DFT results

Compound & Symmetry & System & Theory & Remark & Result & measured \\
\hline
hexagonal Hf$_{2}$PdP$_{2}$ & P6$_{3}$/mmc, no. 194 & - & MACE-MPA-0 (machine-learned potential) & - & lowest ω$_{opt}$(Γ) (< 0 if imaginary) -53.26 cm-1 & - \\
SrSn5Te6 & C2/m & Ga substituting for Sn (site 3 of 3), 1 in 15 & HSE & - & calculated widest DOS gap near the Fermi level E$_{F}$ 0.713 eV; calculated electronic gap between occupied and empty levels 0.000 eV & - \\
orthorhombic TiPtSi$_{2}$(100) & Pmn2$_{1}$, no. 31 & t$_{film}$ = 4.0 Å & HSE & doubtful: it includes the strain energy of another functional's geometry & γ$_{surf}$ 1.3 J/m² & - \\
monoclinic La$_{3}$SnO$_{3}$ & C2/m, no. 12 & substitutional bismuth impurity at the tin site (BiSn), sublattice concentration 1/4 & r²SCAN & - & lattice parameter a 14.34 angstrom; b 3.989 angstrom; cell length c 12.69 angstrom; average distance from the dopant site to its 21 nearest neighbors 3.864 angstrom; ΔV$_{atom}$/V$_{atom}$ 0.174 % & - \\
Sn7Ge4Si & P3m1 & neutral Ge vacancy (site 2 of 4), 36-atom cell, from the pure elements & GGA-PBEsol & - & E$_{f}$ 1.6 eV & - \\
tetragonal MnCo$_{4}$Ni$_{4}$(100) & I4/mmm, no. 139 & t$_{film}$ = 7.4 Å & PET-OMat-S (machine-learned potential) & - & γ$_{surf}$ 2.4 J/m² & - \\
tetragonal ordered Hf$_{0.5}$Zr$_{0.25}$Ti$_{0.25}$N & P4/mmm, no. 123 & substitutional niobium impurity at the zirconium site (NbZr), sublattice concentration 1/4 & GGA-PBEsol & - & density of states N(E) averaged over approximately E$_{F}$ ± 0.4 eV 0.364 states/eV per atom & - \\
orthorhombic Ba$_{2}$PtAuAl$_{4}$(010) & Amm2, no. 38 & t$_{film}$ = 4.3 Å & GGA-PBEsol & - & work function φ 2.1 eV & - \\
cubic ordered Mg$_{0.25}$Cd$_{0.75}$Te & P$\bar{4}$3m, no. 215 & - & r²SCAN & - & lattice parameter a 6.534 angstrom & - \\
InAlPSb & Pmm2 & neutral Sb-on-P antisite (site 2 of 3), 24-atom cell & mTASK & - & calculated widest DOS gap near the Fermi level E$_{F}$ 1.447 eV; calculated electronic gap between occupied and empty levels 1.447 eV & - \\
trigonal CoNiW$_{2}$P$_{4}$ & P$\bar{3}$m1, no. 164 & - & GGA-PBEsol & - & bulk modulus B$_{0}$ 230 GPa & - \\
Cs3GaF6 & R-3 & (11-20) surface, 6.7 Å film & HSE & - & average nearest-neighbor distance 2.200 angstrom; slab thickness between the outermost nuclei 5.030 angstrom; shortest interatomic contact 1.868 angstrom & - \\
monoclinic La$_{2}$Sc$_{4}$As$_{2}$S & Cm, no. 8 & - & r²SCAN & - & mass density 4.874 g/cm³; average nearest-neighbor distance 2.722 angstrom; lattice parameter a 12.43 angstrom; b 3.869 angstrom; cell length c 9.071 angstrom; interaxial angle β in the conventional cell 92.72 degrees & - \\
tetragonal CuGaAl(100) & P4/nmm, no. 129 & t$_{film}$ = 22.4 Å & LDA & - & work function φ 4.7 eV & - \\
tetragonal Sc$_{5}$Si$_{3}$(101) & I4/mcm, no. 140 & t$_{film}$ = 11.9 Å & rev-vdW-DF2 & - & calculated bandgap energy 0.0 eV & bulk Sc5Si3 (P63/mcm): band gap = 0 eV (metallic, no gap) \\
HfTi2GeO8 & Pmm2 & N substituting for O (site 6 of 8), 1 in 32 & r2SCAN+D3(BJ) & - & net spin magnetic moment per cell 1 μB; maximum local spin moment 0.717 μB & - \\